Simulation summary

compound	symmetry	case	theory	remark	result	experiment
BaPd2InAl(100)	P4/nmm, tetragonal	6.8 Å film	PBEsol	-	γ_surf 0.86 J m-2	-
PtAuBi6	C2/m, monoclinic	neutral vacant Pt site, 32-atom cell, from the pure elements	r²SCAN+SOC	doubtful: it includes the strain energy of another functional's geometry	defect formation energy 0.71 eV	-
TaFe4Al3	P4/mmm, tetragonal	neutral Ta-on-Al antisite defect (next to 5 Al, 8 Fe and 1 Ta), 32-atom cell, from the pure elements	BEEF-vdW	doubtful: it includes the strain energy of another functional's geometry	defect formation energy 0.25 eV	-
LuS2	C2/m, monoclinic	-	HSE06	-	ΘD (elastic) 292.4 K	-
corundum-type V2O3	R-3c	-	r2SCAN	-	density of states N(E) averaged over approximately EF ± 0.4 eV 0.483 states/eV per atom; near-EF spin polarization 99.30 %; largest on-site spin moment 1.903 μB	ordered moment 1.2 μB (for V)
tellurium dioxide(010)	Fdd2, orthorhombic	13.2 Å film	PBEsol+D3(BJ)	-	VBM depth below vacuum 5.39 eV	-
Nb3WMo2	-	(001) film, about 14 Å thick ({110} on the underlying cubic axes)	HSE06	-	electron work function 4.67 eV	-
SnGe5Si2	Pmm2	-	PBEsol	-	density of states N(E) averaged over approximately EF ± 0.4 eV 0.041 states/eV per atom	-
Sr4Ti4O11	Pmm2, orthorhombic	P replacing O (site 1 of 5), 1 in 22	SCAN+rVV10	-	density of states N(E) averaged over approximately EF ± 0.4 eV 0.275 states/eV per atom; near-EF spin polarization 51.80 %; total spin moment per cell 2.98 μB; largest on-site spin moment 0.633 μB	-
Ti4BiN2S(11-20)	P-6m2, hexagonal	6.4 Å film	PET-OMAD-S (machine-learned potential)	-	γ_surf 1.52 J m-2	-
Hf6PdAs2	P31m, trigonal	Y replacing Hf (4-fold site), 1 in 18	PBEsol	-	energy of substitution 0.54 eV	-
Fe2Ni9Cu	P4/mmm, tetragonal	neutral H in an interstitial position, 48-atom cell	PBEsol	-	density of states N(E) averaged over approximately EF ± 0.4 eV 0.904 states/eV per atom; near-EF spin polarization -51.41 %; total spin moment per cell 42.61 μB; largest on-site spin moment 2.818 μB	-